Computed values

[DFT-HSE06] In5P4Sb (space group Cm): mean distance from the In site to its 4 nearest neighbours = 2.612 Å